Calculated properties

PtAuSb (space group C2/m) | r²SCAN | worst-axis resistivity scaling figure of merit ρ<sub>0</sub> × λ: 15.1 ×10⁻¹⁶ Ω m²
K<sub>2</sub>Pb<sub>2</sub>Te<sub>2</sub>S (space group C2/m) | r2SCAN+rVV10 | cell volume per atom: 36.8 Å3/atom